The initial uptake of MoO2Cl2 after the inhibitor (dimethylamino)trimethylsilane (100 Pa; a full layer wherever it stays) on bare Mo(110) vs. a-SiO$_{2}$ (4.1 OH/nm²) (p$_{precursor}$ = 10 Pa) was studied in transition-state theory on rev-vdW-DF2//r2SCAN+rVV10 (no better than guessing on published processes) (remark: this method missed its lab check on sticking probabilities; first steps on ideal surfaces, not a film's selectivity; one patch of a glass that a learned potential made; the slab has a lower form; this approach missed its lab check on selectivity; uptake on Mo(110) may be too high), where its log10 of the ratio of the uptake rate on Mo(110) to that on SiO$_{2}$ at 250 °C equals 14.7.